Calculated properties

transition-state theory on rev-vdW-DF2//r²SCAN+rVV10 (no better than guessing on published processes) gives the initial uptake of bis(ethylcyclopentadienyl)ruthenium after the inhibitor 3-hexyne (100 Pa; a full layer wherever it stays) on clean Ru(0001) vs. amorphous Al$_{2}$O$_{3}$ with 7.2 OH/nm² (precursor partial pressure 10 Pa) (remark: this method missed its lab check on sticking probabilities; first steps on ideal surfaces, not a film's selectivity; one patch of a glass that a learned potential made; the slab has a lower form; this approach missed its lab check on selectivity; uptake on Ru(0001) is rough) a log10 uptake rate on Ru(0001) minus log10 uptake rate on Al$_{2}$O$_{3}$ at 150 °C of -1.3, a log10 uptake rate on Ru(0001) minus log10 uptake rate on Al$_{2}$O$_{3}$ at 250 °C of -1.0 and a log10 uptake rate on Ru(0001) minus log10 uptake rate on Al$_{2}$O$_{3}$ at 350 °C of -0.7.